Calculated properties

DFT-r2SCAN run on La₆MgSn₂S₁₄ (P3, No. 143) finished: electron effective mass for density of states calculations = 4.8 m₀, effective conduction band density of states (300 K) = 2.6e+20 cm^-3, energy difference between the first and second conduction bands = 0.08 eV, m_h* = 0.85 m₀, hole DOS mass m_dh = 0.99 m₀, N_v at room temperature = 2.5e+19 cm^-3
r²SCAN+U run on Fe₂Pd(P₂O₇)₂ (P2₁/c, No. 14) finished: electron effective mass for density of states calculations = 23 m₀, effective conduction band density of states (300 K) = 2.8e+21 cm^-3, energy offset of the next same-spin conduction band = 0.00 eV, hole DOS mass m_dh = 19 m₀, N_v at room temperature = 2.1e+21 cm^-3, separation of the two highest valence bands in the VBM spin channel = 0.00 eV
DFT-r2SCAN run on BaSr₂IrO₆ (P2₁/c, No. 14) finished: electron effective mass for density of states calculations = 5.0 m₀, effective conduction band density of states (300 K) = 2.8e+20 cm^-3, energy offset of the next same-spin conduction band = 0.00 eV, m_h* = 10 m₀, hole DOS mass m_dh = 6.4 m₀, N_v at room temperature = 4.1e+20 cm^-3
r²SCAN+rVV10 run on NaRuCl₅ (C2/c, No. 15) finished: electron effective mass for density of states calculations = 16 m₀, effective conduction band density of states (300 K) = 1.6e+21 cm^-3, energy offset of the next same-spin conduction band = 0.00 eV, m_h* = 6.0 m₀, hole DOS mass m_dh = 7.1 m₀, N_v at room temperature = 4.8e+20 cm^-3